DFT results

r²SCAN run on KZn₂(BO₃)Cl₂ (space group R32) finished: maximum thickness-shear electromechanical coupling coefficient k² = 1.5 %, largest thin-film piezoelectric coefficient e31,f = 0.18 C/m2, maximum harvesting FOM (e31,f)²/(ε_0ε_r) = 0.83 GPa
r²SCAN+rVV10 and r²SCAN run on AgBi5S8 (space group F-43m) finished: maximum thickness-shear electromechanical coupling coefficient k² = 0.4 %, largest thin-film piezoelectric coefficient e31,f = 0.13 C/m2, maximum harvesting FOM (e31,f)²/(ε_0ε_r) = 0.07 GPa
r²SCAN+rVV10 and r²SCAN run on Ga2TeS2 (space group I41md) finished: maximum thickness-shear electromechanical coupling coefficient k² = 0.4 %, largest thin-film piezoelectric coefficient e31,f = 0.13 C/m2, maximum harvesting FOM (e31,f)²/(ε_0ε_r) = 0.3 GPa
r²SCAN run on Cs₃B₆H₁₂Se₄Br (space group P6₃mc) finished: maximum thickness-shear electromechanical coupling coefficient k² = 0.3 %, largest thin-film piezoelectric coefficient e31,f = 0.03 C/m2, maximum harvesting FOM (e31,f)²/(ε_0ε_r) = 0.02 GPa